Ta4N5 in I4/m was studied in GGA-PBEsol, where its volume equals 11.0 Å³ per atom.

Within v2-sregTM, RuCo7Ni4 in P3m1, trigonal is found to have a density of states within about 0.4 eV of the Fermi level of 0.992 states/eV per atom, a spin polarisation near the Fermi level of -52.14 % and a largest spin moment on one atom of 1.809 μB.